hcp xenon in P63/mmc, (20-21) surface plane
functional: r²SCAN+rVV10
surface energy: 0.07 J/m2

trigonal BiAl3Te6 (bismuth aluminum telluride) in P-31m
functional: hybrid DFT (HSE06)
computed least direct gap: 1.44 eV
computed band gap with spin-orbit coupling: 1.09 eV

LiV2CS2 in P-3m1
functional: DFT (r2SCAN)
formation energy: -1.02 eV/atom

Ir2GeSi in P21/c
functional: DFT (r2SCAN)
volume: 14.8 Å³/atom

orthorhombic VGaI2Br in Pnma
functional: hybrid DFT (HSE06)
computed least direct gap: 2.98 eV

tetragonal Pd4Pt4Bi intermetallic in I4/mmm
functional: DFT (r2SCAN)
formation energy: -0.10 eV/atom

orthorhombic FeCo2Si3 (iron cobalt silicide) in Cmmm, (100) surface plane
functional: DFT (r2SCAN)
work function: 4.92 eV

hexagonal Hf5CuSn3 intermetallic in P63/mcm, O_i
functional: DFT (r2SCAN)
binding energy of one added O atom: 3.00 eV
volume that one added O atom takes up: 13.2 Å³
change of the cell's net moment with one O atom added: 0.00 μB